Calculated properties

oxygen impurity at a Σ13 (510)/[001] symmetric tilt grain boundary in face-centered cubic copper, interstitial site, solute coverage 3.07 atoms/nm²; PBEsol + Landauer transport (remark: the same calculation in r2SCAN missed its lab check on pure metals' clean boundaries; may not be converged); specific resistance added to the clean boundary's 0.39 fΩ m²; specific resistance 0.501 fΩ m²; mean electron reflection probability 36.2 %; Landauer conductance per area 0.7223 ×10¹⁵ S/m²